Computed values

[HSE] NaBa2BiTe (P4/nmm): calculated band gap = 0.67 eV
[HSE] barium hexafluorohafnate (R-3, #148): calculated least direct gap = 9.74 eV
[r²SCAN] WTl2O6 (Aea2, #41): density = 9.47 g/cm³, energy above competing phases = 47 meV/atom, cohesive energy = 4.66 eV/atom
[r²SCAN] Y2Ti(AsF6)4F6 (C2/m): density = 3.43 g/cm³, energy above competing phases = 12 meV/atom, cohesive energy = 4.27 eV/atom